Relaxed structures from a DFT study of Fe on Ga's site at the Ga core of the Lomer edge dislocation in GaAs (F-43m)

They can include metastable forms and reference structures, such as a clean host or a free molecule. Learned potentials proposed many of the starting structures, and made any amorphous part.

The defect in the dipole's cell (As280FeGa279, charge -1, net moment 4 μB), relaxed in r2SCAN:
560
Lattice="19.9079 -20.1493 -2.0116 19.9108 20.1493 1.9971 0 0 16.0337" pbc="T T T"
Ga 19.945 -18.012 -0.006
As 22.038 -16.569 -0.007
As 18.072 -16.513 -0.004
Ga 20.438 -12.255 -0.006
Ga 24.43 -12.288 -0.008
Ga 16.543 -12.143 -0.004
Ga 12.628 -11.977 -0.004
As 26.51 -10.885 -0.008
As 18.53 -10.756 -0.004
As 22.452 -10.814 -0.007
As 10.613 -10.672 -0.003
As 14.636 -10.678 -0.004
Ga 8.624 -6.668 -0.004
Ga 12.593 -6.673 -0.004
Ga 16.494 -6.565 -0.004
Ga 20.365 -6.477 -0.007
Ga 24.377 -6.469 -0.008
Ga 28.47 -6.377 -0.009
Ga 32.586 -6.376 -0.01
As 10.61 -5.36 -0.004
As 6.72 -5.216 -0.007
As 14.501 -5.224 -0.003
As 18.352 -5.037 -0.006
As 22.316 -5.028 -0.007
As 26.356 -4.975 -0.009
As 34.693 -4.976 -0.011
As 30.526 -4.854 -0.01
Ga 9.389 -1.234 -0.006
Ga 11.825 -1.235 -0.004
Ga 1.515 -0.783 -0.023
Ga 5.53 -0.819 -0.012
Ga 15.672 -0.82 -0.006
Ga 19.688 -0.742 -0.006
Ga 23.726 -0.698 -0.008
Ga 37.326 -0.703 -0.016
Ga 27.818 -0.62 -0.009
Ga 33.237 -0.62 -0.012
As 19.55 -19.406 2.003
Ga 22.254 -15.15 1.999
Ga 18.289 -15.1 2.001
As 20.327 -13.676 1.999
As 24.343 -13.74 1.997
As 16.475 -13.52 2.001
Ga 18.528 -9.363 2
Ga 22.453 -9.369 1.997
Ga 26.5 -9.395 1.996
Ga 10.611 -9.328 2.001
Ga 14.623 -9.333 2.001
As 8.602 -8.012 2
As 12.621 -8.015 2
As 16.576 -7.934 2
As 20.468 -7.9 1.998
As 24.462 -7.93 1.996
As 28.511 -7.875 1.995
Ga 10.609 -4.027 2
Ga 6.834 -3.858 1.999
Ga 14.381 -3.861 2
Ga 18.156 -3.624 1.998
Ga 22.128 -3.596 1.997
Ga 26.221 -3.519 1.995
Ga 34.835 -3.521 1.994
Ga 30.532 -3.36 1.995
As 8.785 -2.51 2
As 12.434 -2.51 2.001
As 5.109 -2.212 1.998
As 16.106 -2.213 1.999
As 20.045 -2.148 1.998
As 24.056 -2.118 1.997
As 36.99 -2.119 1.993
As 28.223 -2.023 1.995
As 32.829 -2.023 1.994
Ga 8.17 1.906 1.999
Ga 13.043 1.913 1.999
Ga 4.042 2.084 1.992
Ga 17.176 2.099 1.997
Ga 21.19 2.146 1.997
Ga 25.128 2.206 1.997
Ga 35.923 2.203 1.991
Ga 28.792 2.681 1.994
Ga 32.259 2.681 1.993
As 10.614 3.107 2.001
As 6.232 3.467 2.001
As 14.99 3.467 1.999
As 19.096 3.584 1.998
As 23.067 3.637 1.997
As 26.769 3.933 1.995
As 34.281 3.932 1.994
As 30.525 4.278 1.994
Ga 8.603 7.72 2.004
Ga 12.636 7.72 2.001
Ga 16.711 7.866 1.999
Ga 20.702 7.902 1.997
Ga 24.594 8.01 1.995
Ga 28.509 8.173 1.994
As 10.618 9.246 2.003
As 14.631 9.266 2
As 18.688 9.337 1.998
As 22.609 9.398 1.995
As 26.501 9.473 1.994
Ga 24.632 13.599 1.989
Ga 16.764 13.677 2.004
Ga 20.77 13.68 1.998
As 18.811 15.115 2.003
As 22.775 15.126 1.981
Ga 19.945 -18.014 4.015
As 22.038 -16.569 4.005
As 18.073 -16.515 4.007
Ga 20.438 -12.255 4.005
Ga 24.43 -12.289 4.002
Ga 16.544 -12.145 4.007
Ga 12.629 -11.978 4.005
As 26.51 -10.885 3.999
As 18.531 -10.756 4.004
As 22.451 -10.814 4.001
As 10.613 -10.671 4.005
As 14.637 -10.679 4.005
Ga 8.627 -6.671 4.006
Ga 12.593 -6.673 4.005
Ga 16.494 -6.564 4.004
Ga 20.365 -6.477 4.002
Ga 24.377 -6.469 4
Ga 28.47 -6.377 3.999
Ga 32.586 -6.378 3.998
As 10.611 -5.36 4.005
As 6.722 -5.22 4.005
As 14.5 -5.223 4.005
As 18.352 -5.037 4.003
As 22.316 -5.028 4.001
As 26.356 -4.975 4
As 34.694 -4.976 3.999
As 30.526 -4.854 3.999
Ga 9.389 -1.236 4.005
Ga 11.825 -1.236 4.005
Ga 1.532 -0.75 4.008
Ga 5.537 -0.827 4.006
Ga 15.672 -0.82 4.003
Ga 19.688 -0.742 4.002
Ga 23.726 -0.698 4.001
Ga 37.324 -0.703 3.999
Ga 27.819 -0.621 4
Ga 33.236 -0.621 3.999
As 7.739 0.529 4.006
As 13.476 0.531 4.003
As 3.667 0.695 4.009
As 17.551 0.695 4.002
As 21.583 0.745 4.001
As 25.621 0.817 4.001
As 35.429 0.817 3.998
As 29.282 1.344 3.999
As 31.77 1.343 3.998
Ga 10.616 4.632 4.005
Ga 6.398 4.904 4.007
Ga 14.829 4.91 4.003
Ga 18.883 5.008 4.002
Ga 22.85 5.054 4.001
Ga 26.679 5.306 3.999
Ga 34.372 5.305 3.998
Ga 30.525 5.578 3.998
As 8.58 6.213 4.006
As 12.651 6.214 4.004
As 16.794 6.411 4.003
As 20.813 6.476 4.001
As 24.664 6.631 3.999
As 28.515 6.837 3.998
As 32.535 6.837 3.998
Ga 10.62 10.75 4.006
Ga 14.642 10.754 4.005
Ga 18.688 10.783 4.002
Ga 22.61 10.792 3.999
Ga 26.51 10.821 3.997
As 16.674 12.215 4.006
As 20.669 12.249 3.999
As 24.56 12.223 3.993
As 12.632 12.275 4.005
Ga 19.009 16.547 4.005
Ga 22.969 16.523 3.995
As 21.082 17.999 4.006
As 19.555 -19.413 6.016
Ga 22.254 -15.154 6.016
Ga 18.293 -15.107 6.017
As 20.328 -13.677 6.008
As 24.345 -13.741 6.006
As 16.479 -13.524 6.011
Ga 18.528 -9.363 6.008
Ga 22.453 -9.37 6.006
Ga 26.501 -9.395 6.004
Ga 10.611 -9.328 6.01
Ga 14.624 -9.333 6.009
As 8.603 -8.013 6.01
As 12.622 -8.015 6.009
As 16.576 -7.934 6.008
As 20.469 -7.901 6.007
As 24.463 -7.93 6.005
As 28.511 -7.875 6.003
Ga 10.61 -4.027 6.01
Ga 6.835 -3.859 6.011
Ga 14.381 -3.861 6.009
Ga 18.156 -3.624 6.007
Ga 22.128 -3.596 6.006
Ga 26.221 -3.519 6.004
Ga 34.836 -3.521 6.004
Ga 30.533 -3.36 6.004
As 8.785 -2.51 6.01
As 12.435 -2.51 6.01
As 5.11 -2.213 6.014
As 16.106 -2.212 6.007
As 20.046 -2.148 6.006
As 24.057 -2.118 6.005
As 36.991 -2.119 6.005
As 28.223 -2.023 6.004
As 32.83 -2.023 6.004
Ga 8.17 1.906 6.013
Ga 13.043 1.913 6.008
Ga 4.042 2.084 6.027
Ga 17.177 2.099 6.006
Ga 21.19 2.146 6.005
Ga 25.128 2.206 6.005
Ga 35.923 2.203 6.005
Ga 28.792 2.682 6.004
Ga 32.259 2.681 6.003
As 10.614 3.107 6.009
As 6.233 3.467 6.013
As 14.99 3.467 6.008
As 19.096 3.584 6.006
As 23.067 3.637 6.006
As 26.769 3.933 6.003
As 34.282 3.932 6.003
As 30.525 4.278 6.003
Ga 8.603 7.72 6.008
Ga 12.634 7.718 6.008
Ga 16.711 7.865 6.007
Ga 20.702 7.9 6.005
Ga 24.596 8.009 6.003
Ga 28.509 8.173 6.002
As 10.618 9.245 6.008
As 14.629 9.263 6.008
As 18.688 9.335 6.006
As 22.61 9.396 6.003
As 26.502 9.473 6.001
Ga 24.64 13.587 6.001
Ga 16.764 13.677 6.009
Ga 20.771 13.672 6.005
As 18.818 15.117 6.008
As 22.782 15.109 6.001
Ga 19.957 -18.046 8.049
As 22.048 -16.58 8.014
As 18.088 -16.53 8.017
Ga 20.439 -12.256 8.013
Ga 24.432 -12.289 8.01
Ga 16.544 -12.145 8.014
Ga 12.629 -11.978 8.014
As 26.511 -10.885 8.008
As 18.531 -10.756 8.013
As 22.452 -10.815 8.01
As 10.613 -10.672 8.014
As 14.637 -10.679 8.013
Ga 8.626 -6.669 8.015
Ga 12.594 -6.673 8.013
Ga 16.495 -6.565 8.012
Ga 20.365 -6.477 8.011
Ga 24.378 -6.47 8.009
Ga 28.471 -6.377 8.008
Ga 32.587 -6.377 8.007
As 10.611 -5.36 8.014
As 6.722 -5.218 8.017
As 14.501 -5.224 8.012
As 18.352 -5.037 8.011
As 22.316 -5.028 8.01
As 26.356 -4.975 8.008
As 34.694 -4.976 8.008
As 30.527 -4.854 8.008
Ga 9.39 -1.234 8.015
Ga 11.825 -1.235 8.014
Ga 1.519 -0.789 8.042
Ga 5.53 -0.82 8.026
Ga 15.672 -0.82 8.011
Ga 19.688 -0.742 8.011
Ga 23.726 -0.698 8.009
Ga 37.329 -0.703 8.015
Ga 27.819 -0.62 8.009
Ga 33.238 -0.62 8.009
As 7.741 0.531 8.018
As 13.477 0.531 8.012
As 3.658 0.697 8.035
As 17.551 0.695 8.01
As 21.584 0.745 8.01
As 25.621 0.817 8.01
As 35.431 0.815 8.008
As 29.282 1.344 8.008
As 31.77 1.343 8.007
Ga 10.621 4.636 8.012
Ga 6.41 4.916 8.012
Ga 14.831 4.91 8.012
Ga 18.884 5.009 8.011
Ga 22.85 5.054 8.01
Ga 26.679 5.307 8.008
Ga 34.373 5.304 8.008
Ga 30.526 5.578 8.008
As 8.588 6.22 8.011
As 12.654 6.216 8.012
As 16.795 6.412 8.012
As 20.813 6.477 8.01
As 24.664 6.632 8.008
As 28.516 6.838 8.007
As 32.536 6.837 8.007
Ga 10.62 10.749 8.013
Ga 14.642 10.753 8.012
Ga 18.688 10.781 8.01
Ga 22.611 10.791 8.008
Ga 26.513 10.817 8.007
As 16.675 12.214 8.011
As 20.669 12.247 8.009
As 24.563 12.217 8.006
As 12.631 12.274 8.014
Ga 19.011 16.548 8.011
Ga 22.972 16.521 8.007
As 21.085 17.998 8.004
As 19.587 -19.473 10.031
Ga 22.256 -15.157 10.016
Ga 18.293 -15.108 10.018
As 20.33 -13.679 10.016
As 24.346 -13.742 10.014
As 16.479 -13.524 10.017
Ga 18.528 -9.363 10.016
Ga 22.453 -9.37 10.014
Ga 26.502 -9.395 10.012
Ga 10.611 -9.328 10.018
Ga 14.624 -9.333 10.017
As 8.602 -8.013 10.019
As 12.621 -8.015 10.017
As 16.576 -7.933 10.017
As 20.469 -7.901 10.015
As 24.463 -7.93 10.013
As 28.512 -7.874 10.012
Ga 10.608 -4.026 10.018
Ga 14.383 -3.863 10.016
Ga 6.827 -3.85 10.021
Ga 18.156 -3.624 10.015
Ga 22.128 -3.596 10.014
Ga 26.222 -3.518 10.012
Ga 34.844 -3.515 10.011
Ga 30.535 -3.358 10.012
As 8.785 -2.509 10.019
As 12.437 -2.513 10.015
As 5.102 -2.207 10.03
As 16.107 -2.213 10.015
As 20.046 -2.148 10.015
As 24.057 -2.118 10.014
As 36.998 -2.123 10.016
As 28.223 -2.022 10.013
As 32.831 -2.025 10.012
Ga 8.189 1.916 10.018
Ga 13.046 1.914 10.016
Ga 4.085 2.104 10.045
Ga 17.178 2.099 10.015
Ga 21.19 2.147 10.014
Ga 25.128 2.207 10.014
Ga 35.93 2.2 10.017
Ga 28.792 2.683 10.012
Ga 32.262 2.68 10.013
As 10.624 3.112 10.016
As 6.259 3.484 10.013
As 14.993 3.467 10.016
As 19.097 3.584 10.015
As 23.067 3.637 10.014
As 26.769 3.934 10.012
As 34.286 3.929 10.011
As 30.527 4.277 10.011
Ga 8.605 7.721 10.018
Ga 12.636 7.72 10.017
Ga 16.711 7.866 10.016
Ga 20.702 7.902 10.014
Ga 24.595 8.01 10.013
Ga 28.509 8.173 10.012
As 10.62 9.246 10.018
As 14.632 9.266 10.018
As 18.688 9.337 10.016
As 22.609 9.398 10.014
As 26.502 9.473 10.013
Ga 24.639 13.589 10.01
Ga 16.765 13.676 10.013
Ga 20.772 13.677 10.011
As 18.814 15.113 10.011
As 22.784 15.111 10.011
Ga 19.945 -18.037 11.999
As 22.044 -16.58 12.018
As 18.08 -16.521 12.023
Ga 20.438 -12.256 12.018
Ga 24.432 -12.289 12.017
Ga 16.544 -12.145 12.02
Ga 12.629 -11.978 12.021
As 26.511 -10.885 12.017
As 18.531 -10.756 12.02
As 22.452 -10.815 12.018
As 10.613 -10.672 12.022
As 14.637 -10.679 12.021
Ga 8.624 -6.668 12.023
Ga 12.593 -6.672 12.021
Ga 16.494 -6.564 12.021
Ga 20.365 -6.477 12.019
Ga 24.378 -6.469 12.017
Ga 28.472 -6.376 12.016
Ga 32.59 -6.374 12.015
As 10.61 -5.36 12.022
As 6.72 -5.218 12.022
As 14.501 -5.223 12.021
As 18.352 -5.037 12.019
As 22.316 -5.028 12.018
As 26.356 -4.975 12.016
As 34.697 -4.973 12.015
As 30.528 -4.853 12.016
Ga 9.404 -1.234 12.021
Ga 11.835 -1.241 12.022
Ga 5.547 -0.779 12.021
Ga 15.673 -0.82 12.02
Fe 1.624 -0.719 12.003
Ga 19.688 -0.742 12.019
Ga 23.725 -0.698 12.018
Ga 37.347 -0.689 12.018
Ga 27.817 -0.619 12.016
Ga 33.239 -0.619 12.015
As 7.771 0.539 12.021
As 13.48 0.531 12.02
As 3.687 0.731 12.026
As 17.552 0.695 12.019
As 21.583 0.745 12.018
As 25.619 0.817 12.018
As 35.43 0.807 12.015
As 29.279 1.345 12.016
As 31.768 1.34 12.015
Ga 10.622 4.636 12.022
Ga 6.412 4.915 12.023
Ga 14.832 4.911 12.021
Ga 18.884 5.009 12.019
Ga 22.85 5.055 12.018
Ga 26.679 5.307 12.016
Ga 34.373 5.303 12.015
Ga 30.526 5.578 12.015
As 8.589 6.22 12.023
As 12.655 6.216 12.022
As 16.796 6.412 12.02
As 20.813 6.477 12.019
As 24.664 6.632 12.017
As 28.516 6.837 12.016
As 32.536 6.836 12.015
Ga 10.621 10.75 12.023
Ga 14.646 10.758 12.022
Ga 18.689 10.787 12.019
Ga 22.608 10.796 12.017
Ga 26.509 10.822 12.017
As 16.678 12.222 12.023
As 24.56 12.223 12.018
As 12.633 12.276 12.023
As 20.668 12.255 12.019
Ga 22.938 16.547 12.01
Ga 19.033 16.554 12.004
As 21.056 18.015 12.057
As 19.549 -19.41 14.028
Ga 22.254 -15.154 14.015
Ga 18.29 -15.101 14.022
As 20.328 -13.676 14.024
As 24.345 -13.74 14.022
As 16.476 -13.52 14.026
Ga 18.528 -9.363 14.024
Ga 22.453 -9.37 14.021
Ga 26.501 -9.395 14.021
Ga 10.611 -9.328 14.026
Ga 14.624 -9.333 14.025
As 8.602 -8.013 14.026
As 12.621 -8.015 14.025
As 16.576 -7.933 14.025
As 20.469 -7.901 14.023
As 24.463 -7.93 14.021
As 28.512 -7.874 14.02
Ga 10.607 -4.026 14.026
Ga 14.382 -3.863 14.027
Ga 6.826 -3.848 14.023
Ga 18.156 -3.624 14.023
Ga 22.128 -3.596 14.022
Ga 26.221 -3.518 14.02
Ga 34.842 -3.516 14.02
Ga 30.535 -3.358 14.02
As 8.784 -2.508 14.023
As 12.436 -2.513 14.028
As 5.103 -2.202 14.014
As 16.107 -2.213 14.024
As 20.046 -2.148 14.023
As 24.056 -2.118 14.022
As 36.995 -2.124 14.016
As 28.223 -2.022 14.02
As 32.83 -2.025 14.019
Ga 8.187 1.914 14.026
Ga 13.046 1.914 14.024
Ga 4.08 2.103 14.011
Ga 17.178 2.099 14.023
Ga 21.19 2.146 14.022
Ga 25.128 2.207 14.022
Ga 35.928 2.202 14.013
Ga 28.791 2.682 14.02
Ga 32.261 2.68 14.017
As 10.623 3.112 14.028
As 6.257 3.483 14.033
As 14.993 3.467 14.025
As 19.096 3.584 14.023
As 23.067 3.637 14.022
As 26.768 3.934 14.021
As 34.284 3.929 14.019
As 30.526 4.277 14.019
Ga 8.605 7.721 14.028
Ga 12.637 7.721 14.026
Ga 16.712 7.868 14.024
Ga 20.702 7.903 14.022
Ga 24.594 8.011 14.021
Ga 28.508 8.173 14.02
As 10.62 9.246 14.027
As 14.632 9.267 14.026
As 18.688 9.339 14.024
As 22.609 9.399 14.021
As 26.501 9.473 14.02
Ga 24.63 13.601 14.021
Ga 16.776 13.689 14.026
Ga 20.768 13.687 14.022
As 18.821 15.135 14.026
As 22.776 15.125 14.019
As 7.74 0.531 16.027
As 13.477 0.531 16.028
As 3.656 0.696 16.018
As 17.551 0.695 16.027
As 21.583 0.745 16.026
As 25.62 0.817 16.026
As 35.429 0.815 16.021
As 29.281 1.344 16.024
As 31.77 1.343 16.023
Ga 10.621 4.635 16.032
Ga 6.409 4.915 16.035
Ga 14.831 4.911 16.029
Ga 18.884 5.009 16.027
Ga 22.85 5.055 16.026
Ga 26.678 5.307 16.024
Ga 34.372 5.304 16.022
Ga 30.526 5.578 16.023
As 8.587 6.219 16.034
As 12.654 6.216 16.031
As 16.795 6.412 16.028
As 20.813 6.477 16.027
As 24.664 6.632 16.025
As 28.515 6.837 16.024
As 32.535 6.837 16.023
Ga 10.621 10.75 16.032
Ga 14.646 10.758 16.029
Ga 18.689 10.787 16.028
Ga 22.608 10.796 16.025
Ga 26.509 10.822 16.024
As 16.678 12.222 16.028
As 24.56 12.223 16.022
As 12.632 12.276 16.031
As 20.668 12.255 16.025
Ga 19.037 16.561 16.047
Ga 22.932 16.569 16.012
As 21.046 18.045 15.974
